According to DFT-r2SCAN, orthorhombic La5Ge3N9 (Aea2, No. 41) has a first-neighbor distance r(Ge–N) of 1.82 angstrom and a first-neighbor distance r(La–N) of 2.36 angstrom.
At the r2SCAN+rVV10 level, triclinic C4H9N4Sb (P-1, No. 2) shows a first-neighbor distance r(C–H) of 1.09 angstrom, a distance between nearest nitrogen atoms of 1.15 angstrom, a first-neighbor distance r(C–N) of 1.47 angstrom and a first-neighbor distance r(Sb–N) of 2.03 angstrom.
At the DFT-r2SCAN level, Ba3Si5 (Cmcm) shows a distance between nearest silicon atoms of 2.45 angstrom and a first-neighbor distance r(Ba–Si) of 3.38 angstrom.
At the DFT-r2SCAN level, orthorhombic TiMnSb (Pnma, No. 62) shows a first-neighbor distance r(Mn–Sb) of 2.66 angstrom and a first-neighbor distance r(Ti–Sb) of 2.86 angstrom.